Computed values

According to HSE06 with spin–orbit coupling, holes in triclinic Na4P4O12·4H2O in P-1 (remark: The holes are so heavy that they may hop rather than move in bands, which the calculation assumes) has a maximum S²σ/τ at 300 K of 2.3 ×10¹⁰ W/(m K² s), a maximum S²σ/τ at 600 K of 2.1 ×10¹⁰ W/(m K² s) and a maximum S²σ/τ at 900 K of 2.0 ×10¹⁰ W/(m K² s).
At the r²SCAN with spin–orbit coupling level, CB electrons in hexagonal monocalcium aluminate in P63 shows a maximum S²σ/τ at 300 K of 2.8 ×10¹⁰ W/(m K² s), a maximum S²σ/τ at 600 K of 7.6 ×10¹⁰ W/(m K² s) and a maximum S²σ/τ at 900 K of 14 ×10¹⁰ W/(m K² s).